DFT results

crystal & symmetry & functional & remark & elastic Debye temperature θ_D [K] \\
\hline
SrZnIn3 & Fmm2 & PBEsol & - & 222.9 \\
Pd2CuIn & P3m1 & PBEsol & - & 262.8 \\
intermetallic TaAu₄ & I4/mmm & PBEsol & doubtful: it relaxed to a cell whose proportions differ from the given one's by over 8% & 202.1 \\
Ru2PtAg & R3m & PBEsol & - & 368.4 \\
In₂TeS & Pmn2₁ & r2SCAN & doubtful: it relaxed to a cell whose proportions differ from the given one's by over 8% & 174.0 \\
Sc₄Sb₃S & Cmmm & r2SCAN & - & 349.7 \\
intermetallic BaPtAl₂ & Cmcm & PBEsol & - & 239.8 \\
Sr₄Nb₃SbO₁₄ & Cm & SevenNet-l3i5 (machine-learned potential) & - & 438.7 \\
ScCo2Mg & Cmcm & MACE-MPA-0 (machine-learned potential) & - & 409.0 \\
InVSe2 & P-6m2 & PBEsol & - & 243.8 \\
LaBrI₂ & P2₁/m & PBEsol & - & 162.4 \\
Sc₃GeTe₂ & C2/c & PBEsol & - & 328.4 \\
potassium rubidium silver oxide (KRbAg₂O₄) & Amm2 & optPBE-vdW & - & 220.1 \\
cesium potassium sodium selenide (CsKNa₂Se₂) & P2₁/m & MACE-MPA-0 (machine-learned potential) & - & 188.8 \\
magnesium gold indium germanide (Mg₃Au₂In₃Ge) & Cm & MACE-MPA-0 (machine-learned potential) & - & 125.3 \\
Al₄Si₂SeS & I4̄ & HSE06 & - & 448.1 \\
Pd6Pt2ZnCd3 & I4mm & r2SCAN & - & 269.8 \\
CuAl₂AsSe₂ & I4̄m2 & PBEsol & - & 318.3 \\
Ag2SiSeTe2 & Cmc21 & PET-OMAD-S (machine-learned potential) & - & 168.3 \\
cesium thallium arsenide (Cs₂TlAs) & Amm2 & PBEsol & - & 88.56 \\
Al3As2Sb & Pmn21 & PET-OMAD-S+D3(BJ) (machine-learned potential) & - & 323.5 \\
barium magnesium yttrium oxide (BaMgY₂O₅) & Immm & PBEsol & - & 517.1 \\
MgZnGeO₄ & Cm & SevenNet-0+D3(BJ) (machine-learned potential) & - & 362.7 \\
titanium molybdenum phosphide (Ti₂MoP₂) & P4/mbm & PBEsol & - & 589.4 \\
Sr₂Bi₂O₂S₃ & C2/m & MACE-MPA-0 (machine-learned potential) & - & 190.9 \\
CdHg₆SeS₆ & Imm2 & PBEsol & - & 166.9 \\
intermetallic TiNiCo₂Al₁₀ & I4/mmm & MACE-MPA-0 (machine-learned potential) & - & 507.7 \\
lithium magnesium tin selenide (Li₂MgSnSe₄) & Pc & SevenNet-0 (machine-learned potential) & - & 187.2 \\
intermetallic Ti₅WRu₆ & Immm & PBEsol & - & 453.4 \\
intermetallic Ni₅Ag₃ & Fmmm & EAM (force field) & - & 252.3 \\
zinc aluminum oxide (ZnAl₂O₄) & Cmcm & rigid-ion Morse (force field) & - & 744.2 \\
Co6GaAl5 & Cmmm & PBEsol & - & 606.5 \\